Calculated properties

PBEsol on HSE06 geometries gives a substitutional S impurity in diamond cubic Si [Fd-3m, #227] (charge +1, spin 1/2, about Td symmetry, nucleus: Si with 4 Si at 2.36 to 2.37 Å, 5.87 Å from the atom with the most spin, mean of 12 alike) (remark: the isotropic part lacks core polarization) an isotropic ²⁹Si hyperfine coupling a of -13.5 MHz and an axial ²⁹Si hyperfine coupling b (A∥ = a + 2b) of -0.38 MHz.